Compound	Symmetry	Case	Functional	Remark	Result
trigonal Pd2Co3Fe(11-20)	P3m1, trigonal	7.8 Å slab	vdW-DF2	-	work function 4.99 eV
tetragonal Ag2PdCa3	P4/mmm, tetragonal	Ni-for-Pd substitution, site fraction 1/4	HSE	-	density of states within about 0.4 eV of the Fermi level 0.477 states/eV per atom
trigonal Bi2Sb4S2Te7	P3m1, trigonal	neutral Sb on the S site (6-fold site), supercell size: 45 atoms, reference: pure elements	r2SCAN+D3(BJ)	-	defect formation energy 1.77 eV
rhombohedral Sn2NaKCl6	R3, rhombohedral	neutral Na on the Sn site (3-fold site), supercell of 30 atoms	DFT-LDA	doubtful: the moment doesn't fit the electron count, so bands are partly filled on this k-mesh	net spin moment of the cell 0.556 μB; largest spin moment on one atom 0.165 μB
B2 CoSi	-	Ti-for-Co substitution, 12.5% Ti doping	r2SCAN+rVV10	doubtful	density of states within about 0.4 eV of the Fermi level 0.446 states/eV per atom; spin polarisation near the Fermi level -8.52 %; net spin moment of the cell 3.635 μB; largest spin moment on one atom 0.942 μB
LaPtAuAl2	P4/nmm	-	PET-OMAD-S (machine-learned potential)	-	bulk modulus 104 GPa
triclinic ScY2La3Te6	P-1, triclinic	I-for-Te substitution (next to 3 La, 1 Sc and 2 Y), site fraction 1/18	MACE-MPA-0 (machine-learned potential)	-	substitution energy 1.15 eV
Ti5Ru6Sb	Immm	neutral Ru vacancy (next to 6 Ru, 1 Sb and 7 Ti), 24-atom cell	HISS	doubtful: the average over energy may be far from the value at the Fermi level itself, and can even change the other way	density of states within about 0.4 eV of the Fermi level 0.045 states/eV per atom
tetragonal NbTiC2(110)	P4/mmm, tetragonal	8.8 Å slab	PET-MAD-S 1.6 (machine-learned potential)	-	surface energy 1.68 J/m²
tetragonal Pd2Pt5Mg(100)	I4/mmm, tetragonal	7.8 Å slab	GGA-PBEsol	-	density of states within about 0.2 eV of the Fermi level 1.181 states/eV per atom
cubic Al2Y6N(111)	Fm-3m, cubic	16.4 Å slab	GGA-PBEsol	-	work function 3.56 eV
Zr10NiSnSb4	C2	neutral Zr vacancy (15-fold site), 32-atom cell	r2SCAN-L	-	density of states within about 0.4 eV of the Fermi level 0.912 states/eV per atom
monoclinic GaIn5P3As3	Pm, monoclinic	Al-for-In substitution (site 2 of 5), site fraction 1/10	HSE	-	calculated widest gap near the Fermi level 1.047 eV; calculated gap between filled and empty levels 1.047 eV
InAl2As2Sb	P3m1	neutral Sb vacancy (next to 4 In), 48-atom cell	HSE	doubtful	net spin moment of the cell 0.000 μB; largest spin moment on one atom 0.002 μB
rhombohedral Ga8P5Sb3	R3, rhombohedral	neutral P vacancy (site 1 of 3), supercell of 32 atoms	HSE	-	calculated widest gap near the Fermi level 0.281 eV; calculated gap between filled and empty levels 0.000 eV
TiRhCu	I4mm	-	PET-OMat-S (machine-learned potential)	-	energy of formation -0.47 eV per atom